Q: What does PET-OMAD-S (machine-learned potential) give for LaZnGa (space group P4/nmm)?
A: The GH is 25.88 GPa, the Young's modulus (Voigt–Reuss–Hill average) is 68.28 GPa, the elastic modulus C11 is 128.9 GPa, the elastic modulus C12 is 5.43 GPa, the elastic modulus C13 is 43.04 GPa and the elastic modulus C33 is 132.7 GPa.

Task: estimate the MACE-MPA-0 (machine-learned potential) result for MoW3Ir2Ni2 (space group Fmm2).
Answer: GH 122.7 GPa, Young's modulus (Voigt–Reuss–Hill average) 324.7 GPa, highest phonon frequency at q = 0 for the cell used in the calculation 189.0 cm-1, enthalpy of mixing ΔH_mix from the Pmmm end members Mo2IrNi and W2IrNi -1.289 meV/atom, νH 0.323 and polycrystalline longitudinal sound velocity 5.284 km/s